Computed values

[detailed balance with unit sticking on r2SCAN+rVV10//rev-vdW-DF2] CH3CN adsorbed on Mo(110) (remark: the same calculation in rev-vdW-DF2 missed its lab check on binding energies): log₁₀ of the desorption rate coefficient in s⁻¹ at 200 °C = -19.5, log₁₀ of the desorption rate coefficient in s⁻¹ at 300 °C = -13.1, log₁₀ of the desorption rate coefficient in s⁻¹ at 400 °C = -8.6
[detailed balance with unit sticking on r2SCAN+rVV10//rev-vdW-DF2] SiO adsorbed on the Si-terminated (112) surface of tetragonal MoSi2 (remark: the same calculation in rev-vdW-DF2 missed its lab check on binding energies; the surface itself rearranges): log₁₀ of the desorption rate coefficient in s⁻¹ at 200 °C = -12.8, log₁₀ of the desorption rate coefficient in s⁻¹ at 300 °C = -7.7, log₁₀ of the desorption rate coefficient in s⁻¹ at 400 °C = -4.2
[detailed balance with unit sticking on r2SCAN+rVV10//rev-vdW-DF2] CH3OH* on Ru(0001) (remark: the same calculation in rev-vdW-DF2 missed its lab check on binding energies): log₁₀ of the desorption rate coefficient in s⁻¹ at 200 °C = 6.9, log₁₀ of the desorption rate coefficient in s⁻¹ at 300 °C = 8.5, log₁₀ of the desorption rate coefficient in s⁻¹ at 400 °C = 9.5
[detailed balance with unit sticking on optB88-vdW//rev-vdW-DF2] SiBr2Cl2 adsorbed on Si-terminated C54-TiSi2(111) (remark: the same calculation in rev-vdW-DF2 missed its lab check on binding energies): log₁₀ of the desorption rate coefficient in s⁻¹ at 200 °C = 11.6, log₁₀ of the desorption rate coefficient in s⁻¹ at 300 °C = 12.5, log₁₀ of the desorption rate coefficient in s⁻¹ at 400 °C = 13.0